First-principles data

rhombohedral Na5CuAs2 in R-3m was studied in GGA-PBEsol, where its conduction-band effective mass equals 0.14 m_0.